compound & symmetry & case & functional & remark & result \\
\hline
4H-SiC & P63mc & Sc on Si's site next to interstitial O, 4H polytype, charge +1, spin 1, on the quasi-cubic site of Si, about C1 symmetry, nucleus: Sc with 1 O at 2.03 Å and 5 C at 2.08 to 2.63 Å, part of the defect, 2.48 Å from the atom with the most spin & HSE06 & not checked against measurements; the ground state is unsure & quadrupole coupling eQVzz/h of ⁴⁵Sc 31.3 MHz; field-gradient asymmetry η 0.61 \\
gallium nitride & - & vacancy–Sc complex (v$_{Ga}$–Sc$_{Ga}$), charge -1, spin 1, about Cs symmetry, nucleus: Sc with 4 N at 1.97 to 2.16 Å, part of the defect, 4.56 Å from the atom with the most spin & DD-PBE0 on HSE06 geometries & not checked against measurements; the sign means little, as η is near 1 & quadrupole coupling eQVzz/h of ⁴⁵Sc 23.4 MHz \\